Computed values

According to r²SCAN+D3(BJ), Bi4SSeTe4 [Cm] has a mean electron effective mass of 0.18 electron masses.

According to GLLB-SC, fcc Ar [Fm-3m] (+1.6% biaxial strain in the (111) plane) has a mean electron effective mass of 0.65 electron masses. In experiments on unstrained Ar (solid, Fm-3m), the electron mass is 0.45 m_e (from Wannier series of methyl iodide impurity, impurity absorption spectra).

At the GGA-PBEsol level, CaZrTi2O7 [C2] shows a mean electron effective mass of 2.58 electron masses.

At the DFT-LDA level, Li2SnGeS4 [Cm] (-1% biaxial strain in the (100) plane) shows a mean electron effective mass of 0.44 electron masses.

According to r²SCAN, KTlI2 [R-3m] (at 8 GPa) has a mean electron effective mass of 0.72 electron masses.

At the GGA-PBEsol level, KRb3Na2Ir2Br12 [Cm] (remark: doubtful) shows a mean electron effective mass of 0.92 electron masses.

At the EV93 level, Cd2Zn4S3Se3 [P3m1] shows a mean electron effective mass of 0.18 electron masses.

At the DFT-LDA level, C9H5N [P-1] (at 1.5 GPa) (remark: doubtful) shows a mean electron effective mass of 2.44 electron masses.

At the SCAN level, Ruddlesden-Popper Ba2SnO4 [I4/mmm] shows a mean electron effective mass of 0.39 electron masses.

According to r²SCAN+D4, CH4N2Se [P-421m] (+3% biaxial strain in the (001) plane, other dimensions held) (remark: doubtful: the result may have an error that comes from the set-up or the analysis) has a mean electron effective mass of 2.04 electron masses.

At the r²SCAN level, CdI3 [C2] (+2.4% biaxial strain in the (100) plane) (remark: doubtful) shows a mean electron effective mass of 1.30 electron masses.

According to r²SCAN+rVV10, PtSnSe3 [C2/m] (remark: doubtful) has a mean electron effective mass of 0.33 electron masses.

At the revTPSS level, Ga3InAlN5 [R3m] shows a mean electron effective mass of 0.26 electron masses.

According to GGA-PBEsol, CaSn2Te3 [P-3m1] has a mean electron effective mass of 0.15 electron masses.

According to r²SCAN+D3(BJ), Cs2InCl5 [P4/mmm] has a mean electron effective mass of 0.68 electron masses.

At the revTPSS level, Na3TeF [Pm-3m] (+1.5% biaxial strain in the (001) plane) shows a mean electron effective mass of 0.24 electron masses.

According to r²SCAN, Ag2ZnIn2S5 [Cm] has a mean electron effective mass of 0.14 electron masses.

At the r²SCAN level, In2Ga3Al2P7 [R3m] (+1.5% uniaxial strain along [1-100]) (remark: doubtful) shows a mean electron effective mass of 0.16 electron masses.

According to r²SCAN, PbSr4O5 [C2/m] (on the lattice of BaSr4O5) (remark: doubtful) has a mean electron effective mass of 1.64 electron masses.

According to r²SCAN, Ca2TeF2 [P-3m1] has a mean electron effective mass of 0.55 electron masses.

At the TASK level, Hf2SnS5Se [P3m1] (-3% biaxial strain in the (0001) plane) shows a mean electron effective mass of 0.48 electron masses.

According to HSE, Ba2CaSb2 [P-3m1] has a mean electron effective mass of 0.39 electron masses.

At the rVV10 level, C2H6Se6 [P21/c] (-1.5% uniaxial strain along [010]) shows a mean electron effective mass of 1.24 electron masses.

At the DFT-LDA level, SeO2 [Aea2] shows a mean electron effective mass of 1.26 electron masses.

At the mTASK level, Li9BiSb2 [Immm] (-0.75% biaxial strain in the (001) plane) (remark: doubtful) shows a mean electron effective mass of 0.39 electron masses.

According to rVV10, C18H12N4 [P-1] (at 0.5 GPa) has a mean electron effective mass of 1.12 electron masses.

At the HSE level, SrMg2P2 [I4/mmm] shows a mean electron effective mass of 0.28 electron masses.

According to rev-vdW-DF2, SrCaSb4O8 [Cm] has a mean electron effective mass of 0.84 electron masses.

According to rVV10, CTe2 [R-3m] (remark: doubtful) has a mean electron effective mass of 1.00 electron masses.

At the GLLB-SC level, chalcopyrite AgAlS2 shows a mean electron effective mass of 0.25 electron masses.

At the HSE level, wurtzite ZnTe (+2% uniaxial strain along [11-20], other dimensions held) shows a mean electron effective mass of 0.11 electron masses. Experiment gives unstrained ZnTe (cubic (Td), F-43m) an electron mass of 0.12 m_e (single crystal).

According to GGA-PBEsol, Ag2HfTeO6 [Fm-3m] has a mean electron effective mass of 0.29 electron masses.